Compound, Symmetry, Functional, Tuned share of exact exchange at short range [%], Spread of the Wannier function that it's tuned on [Å²]
LiLuSiO4, Pnma, an optimally tuned hybrid (PBE-based), 35.1, 0.92
CsHg2Cl5, C2/m, an optimally tuned hybrid (PBE-based), 39.3, 1.55
Rb2PH2, Cm, an optimally tuned hybrid (PBE-based), 32.5, 3.75
YScO3, Pnma, an optimally tuned hybrid (PBE-based), 27.0, 1.18
Tl3OI, P63/mmc, an optimally tuned hybrid (PBE-based), 33.4, 3.07
LuOCl, Pmmn, an optimally tuned hybrid (PBE-based), 44.8, 1.37